First-principles data

1. amorphous SiO2 surface bearing 4.1 OH groups per nm², H2 adsorbed on a full inhibitor layer of acetic acid (bound by AcOH + OH* → C2H3O2* + H2O; 3.4 per nm²), simulation cell cross-section 1.45 nm²: transition-state theory on r²SCAN+rVV10 (remark: this method missed its lab check on layers' densities and losses; one patch of a glass that a learned potential made; the slab has a lower form) Arrhenius activation energy of molecular desorption (250 °C) 0.00 eV, log10 of the prefactor of molecular desorption in s⁻¹ (250 °C) 12.9, log10 of the rate constant of molecular desorption in s⁻¹ (150 °C) 12.8, log10 of the rate constant of molecular desorption in s⁻¹ (250 °C) 12.8, log10 of the rate constant of molecular desorption in s⁻¹ (350 °C) 12.8, log10 of the rate constant of molecular desorption in s⁻¹ (450 °C) 12.8